[PBE0-D3(BJ)//ωB97X-D3(BJ)] gas-phase ion-pair formation e⁻ + Mn(EtCp)(OH) → Mn(OH)⁺ + EtCp⁻ + e⁻ (remark: not checked against measurements): 0 K thermochemical threshold energy = 8.97 eV
[RPBE//rev-vdW-DF2] CH3CH2I* → CH2CH2I* + H* on ethylbenzene-precovered Ru(0001) (1.3 molecules/nm²), 1.59 nm² cell, PhEt: ethylbenzene (remark: any barrier to entering the layer is left out; a reactant or product has no intact minimum; further bonds break past the saddle): transition-state energy relative to the gas-phase reactant = 0.07 eV
[LAK on r²SCAN geometries] amorphous oxide with a metal composition of In:Ga:Zn = 4:2:3, O atom (bonded to 3 In; 3.57 Å from the defect) at an O vacancy with one H 3.5 Å away (charge -1; as H on metal; the missing O was bonded to 3 In and 1 Zn; the metals nearest to the vacant site are In at 1.9 Å, In at 2.2 Å, In at 2.2 Å, In at 2.4 Å and Zn at 2.9 Å) (remark: such values missed their lab check; a learned potential made the glass; it may ionize in a larger cell; metals trap two of the electrons, and in HSE06 such forms are almost never as stable as charge +1): ¹⁷O quadrupolar coupling constant C_Q = 3.02 MHz
[DFT (r2SCAN)] amorphous oxide with a metal composition of In:Ga:Zn = 3:1:1, Ga atom (bonded to 4 O; 2.95 Å from the defect) at an O vacancy with one H 2.2 Å away (charge -1; as H on metal; the missing O was bonded to 2 In and 1 Zn; the metals nearest to the vacant site are In at 1.6 Å, Zn at 1.7 Å, In at 2.4 Å, Ga at 3.3 Å and In at 3.5 Å) (remark: not checked against measurements; a learned potential made the glass; it may ionize in a larger cell; metals trap two of the electrons, and in HSE06 such forms are almost never as stable as charge +1; without the cell's charged background, about 0.2 eV higher per unit of positive charge; with the core hole its sign may differ): initial-state gallium 1s core-electron binding energy minus its mean value in the film without defects = 0.38 eV, defect-induced initial-state shift in the Ga 1s binding energy of the same atom = -0.01 eV
[LAK on r²SCAN geometries] amorphous In2O3, In atom (bonded to 5 O and 1 H; to 6 O without the defect; 2.13 Å from the defect) at an O vacancy holding two H (charge +2; as one H on metal and a hydroxyl; the missing O was bonded to 4 In; nearest metals In at 2.0 Å, In at 2.3 Å, In at 2.4 Å, In at 2.9 Å and In at 4.0 Å) (remark: such values missed their lab check, which had only other elements; a learned potential made the glass): indium-115 quadrupolar coupling C_Q = -229 MHz
[HSE06 on r²SCAN+rVV10 geometries] a free-standing (100) film of 6 cation layers cut from non-polar orthorhombic (Pbcn) ZrO2, indexed on a 5.0 × 5.6 × 5.2 Å cell, with 1 HF taken up on each face per 29 Å² cell (remark: not checked against measurements; the Pbcn crystal isn't quite a minimum; the bare film is only metastable; sensitive to the arrangement of H): shift in bulk-based ionization potential from the bare-slab value (averaged over both surfaces) = 0.64 eV
[DFT (r2SCAN)] amorphous oxide with a metal composition of In:Ga:Zn = 1:4:1, Ga atom (bonded to 5 O; 3.43 Å from the defect) at an O vacancy holding one H (charge +1; as H on metal; the missing O was bonded to 1 In and 3 Ga; nearest metals Ga at 1.9 Å, Ga at 2.1 Å, Ga at 2.5 Å, In at 2.5 Å and Ga at 3.2 Å) (remark: not checked against measurements; a learned potential made the glass; without the cell's charged background, about 0.2 eV higher per unit of positive charge; with the core hole its sign may differ): initial-state gallium 1s core-electron binding energy minus its mean value in the film without defects = 0.38 eV, defect-induced initial-state shift in the Ga 1s binding energy of the same atom = 0.30 eV
[r²SCAN+rVV10] freestanding (101)-oriented Hf0.5Zr0.5O2 thin film 8 cation layers thick, cut from the ferroelectric orthorhombic Pca2_1 phase, polar axis c, Hf and Zr in alternate planes, with 1 H2O taken up on each face per 37 Å² cell (remark: not checked against measurements; the bare film is only metastable; it may have no barrier to the lower form; sensitive to the arrangement of H; only metastable): shift in bulk-based ionization potential from the bare-slab value (averaged over both surfaces) = 0.27 eV
[TASK on r²SCAN geometries] bulk ZnSe (F-43m) in which 3.12% of the zinc sites are occupied by copper (impurity density 6.9×10²⁰ cm⁻³), periodic array of neutral dopants, at the undoped r2SCAN lattice, no spin-orbit coupling (remark: not checked against measurements; its carriers are neither clearly free nor bound; the valence band edge is ill-defined): theoretical average position of the spin-minority impurity-derived gap band with respect to the valence band top = 0.17 eV, theoretical minimum energy E_min of the impurity-derived minority-spin gap states (vs. VBM) = 0.09 eV, theoretical upper edge of the minority-spin impurity band in the gap, measured from the valence band maximum = 0.28 eV, in-gap impurity band (IB) occupancy for minority spin = 53 %, weight of the minority-spin in-gap impurity states on the Cu site = 43 %, contribution from the neighbours of Cu to the impurity band in the band gap (minority spin) = 25 %
[r²SCAN+rVV10] amorphous HfO2 with 6.7 F per nm², Cl atom (bonded to B, and to Hf of the surface; Cl-B 1.97 Å, Cl-surface Hf 2.62 Å) of intact adsorbed BCl3, coverage 0.84 per nm² (remark: one small patch, and a learned potential made the glass; the surface is metastable, as it has a lower form): z coordinate relative to the highest non-hydrogen atom of the slab without adsorbate = -1.0 Å
[PBEsol on HSE06 geometries] α-quartz GeO2 (P3121), F replacing O complexed with Y replacing Ge (F_O–Y_Ge), charge -1, spin 1/2, about C1 symmetry, nucleus: Y with 3 O at 2.06 to 2.09 Å and 1 F at 2.16 Å, part of the defect, 3.11 Å from the atom with the most spin (remark: this charge is never the stable one; the isotropic part lacks core polarization): ⁸⁹Y isotropic hyperfine coupling constant = -24.0 MHz, anisotropic ⁸⁹Y hyperfine parameter b (A∥ = a + 2b) = -2.43 MHz
[HSE06 on r²SCAN geometries] amorphous ternary oxide containing gallium and zinc in a mole ratio of 1 to 2, O atom (bonded to 4 Zn; 3.81 Å from the defect) at an O vacancy (charge +2; the missing O was bonded to 1 Ga and 3 Zn; nearest metals Zn at 2.5 Å, Zn at 2.7 Å, Zn at 2.8 Å, Zn at 2.9 Å and Ga at 3.0 Å) (remark: such values missed their lab check; a learned potential made the glass; includes a lasting rearrangement of the glass): ¹⁷O quadrupolar coupling constant C_Q = -1.96 MHz
[HSE06 ΔSCF on r²SCAN geometries] hexagonal GaN, Ca replacing Ga complexed with F replacing N (Ca_Ga–F_N), charge +1, atom: Ca with 3 N at 2.21 to 2.24 Å and 1 F at 2.22 Å, part of the defect (remark: such values missed their lab check, which had only other elements): Ca 2p core-level shift with respect to Ca_Ga in the -1 charge state = 1.66 eV
[TASK] C on O's site with added H near the interface of amorphous HfO2 on amorphous InGa3Zn2O8, 1.9 Å into the amorphous InGa3Zn2O8 from interface 1 (remark: one site in one model; one charge is only metastable; the glass itself may hold the carrier; the passivant doesn't stay bonded at the defect; includes a wider rearrangement of the stack; a lower state of another sort isn't counted; its depth differs with its charge; the same calculation in HSE06 missed its lab check): +3/+2 trap level above the valence band edge of amorphous InGa3Zn2O8 = 3.30 eV
[r²SCAN+rVV10//rev-vdW-DF2] surface reaction Al(CH3CH(CH2)CH3)Cl2(ads) → AlCl2(ads) + CH3CH(CH2)CH3(ads) on the Al termination of Ni2Al3(10-11) (remark: the same calculation in rev-vdW-DF2 missed its lab check): energy barrier for the surface reaction from the adsorbed initial state = 1.00 eV, transition-state energy relative to the gas-phase reactant = -1.60 eV
[HSE06 ΔSCF on r²SCAN geometries] hexagonal BN, Be replacing B (Be_B), at the measured lattice, charge -1, atom: B with 3 N at 1.40 to 1.47 Å, 2.5 Å from the defect (remark: such values missed their lab check, which had only other elements): B 1s core-electron binding energy shift (ΔCEBE) relative to the pristine lattice = -1.43 eV
[DFT (PBEsol)] perovskite BaTiO3 with 2 K for Ba and 2 Nb for Ti in 8 formula units, one quasi-random cell, stress-free, space group Cm, pseudocubic axes a ≤ b ≤ c, single domain at 0 K and fixed strain (remark: the same calculation in r2SCAN+rVV10 missed its lab check; the cell is polar, so this may be a frozen ferroelectric's response): min. principal dielectric constant (static) = 39.8, median eigenvalue of the static permittivity tensor ε_s = 112, largest principal static dielectric constant = 153
[DFT (r2SCAN)] TiSi2 (Fddd), Sb impurity, rich limits set by the pure elements or spontaneous vacancies, ignoring other compounds (remark: not checked against measurements): Ti-rich equilibrium activation enthalpy of interstitial diffusion, with its most stable site as the zero of energy = 5.14 eV, Si-rich equilibrium activation enthalpy of interstitial diffusion, with its most stable site as the zero of energy = 4.35 eV
[DFT (PBEsol)] α-cristobalite SiO2(101) surface with 4.9 single silanol groups per nm², band of the C-C stretch of CH bonded to two C and Hf (the higher in wavenumber of 2 such; 2 modes per cell) at the reacting site after the step O-Hf(C5H5)(NMe2)(OH)* + H2O → O-Hf(C5H5)(OH)2* + HNMe2 (earlier: HfCp(NMe2)3 binds at O-H and loses NMe2 as HNMe2, then H2O replaces the grafted group's NMe2 with OH, releasing HNMe2), 1.6 nm² cell (remark: not checked against measurements; the product may have lower forms): out-of-plane IR intensity per cell = 0.0 km/mol
[PBEsol ΔSCF on r²SCAN geometries] zircon-type HfSiO4, Y replacing Hf complexed with a vacancy on the O sublattice (Y_Hf–V_O), charge -1, atom: O with 1 Si at 1.61 Å, 1 Hf at 2.18 Å and 1 Y at 2.24 Å, 2.2 Å from the defect (remark: such values missed their lab check): O 1s core-electron binding energy shift (ΔCEBE) relative to the pristine lattice = -0.63 eV
[r²SCAN+rVV10] Ce-alloyed anatase TiO2 with 4 Ce on the Ti sublattice per 8 formula units, one quasi-random cell, stress-free, space group P21, the ideal anatase cell's axes a ≤ b (remark: this method missed its lab check; the anatase cell is probably only metastable; the anatase cell is partly reconstructed; functionals disagree on how polar it is): soft-mode wavenumber along c = 242 cm-1, c-axis soft-mode contribution normalized to the c-axis ionic dielectric constant = 0.11
[rev-vdW-DF2 with HSE06 band edges] ordered In0.75Al0.25As (P-43m), Ag in an interstitial position (Ag_i), an ordered alloy, with the pure elements as reservoirs (remark: a lower state may be missing; not checked against measurements): formation energy ΔE_f with the Fermi level at the center of the bandgap = 1.16 eV, defect charge state q (E_F at midgap) = 1 e
[optB88-vdW//rev-vdW-DF2] the reaction Cu(acac)2(g) + 2 Al(CH3)3(g) → Cu(s) + 2 Al(acac)(CH3)2(g) + 2 CH3(g), acac: acetylacetonate (remark: this method missed its lab check, putting depositions too far uphill): ΔE_elec of reaction = -1.72 eV, ΔG_rxn (200 °C, each gas at 1 bar) = -2.30 eV, ΔG_rxn (300 °C, each gas at 1 bar) = -2.40 eV, ΔG_rxn (400 °C, each gas at 1 bar) = -2.49 eV
[HSE06 on r²SCAN geometries] amorphous oxide with a metal composition of In:Ga:Zn = 10:1:1, H atom (neighbours Ga at 1.64 Å (which has 4 O), In at 2.16 Å (5 O); nearest O at 2.61 and 2.66 Å) at an O vacancy holding one H (charge 0; as H on metal; the missing O was bonded to 3 In and 1 Ga; nearest metals Ga at 1.8 Å, In at 2.3 Å, In at 2.5 Å, In at 2.8 Å and In at 3.5 Å) (remark: a learned potential made the glass; it may ionize in a larger cell; this form is never the stable one in HSE06): s-orbital spin population in the atom's PAW sphere = 0.005 electrons